| Formula | Case | Method | Remark | Activation energy of the defect's diffusivity (charge +1, 100 to 400 °C) [eV] | Log10 of the diffusivity's Arrhenius prefactor in cm²/s (charge +1, 100 to 400 °C) |
|---|---|---|---|---|---|
| a-InGaZnO4 with interstitial H | 168-atom supercell, sample 6 | HISS + transition-state theory with r²SCAN prefactors | a learned potential made the glass; the activation energy is too high, to judge by measurements | 1.34 | -1.6 |